{"compound": "L12 ScPd₃", "method": "DFT-PBEsol", "formation energy from the elements [eV per atom]": -0.87}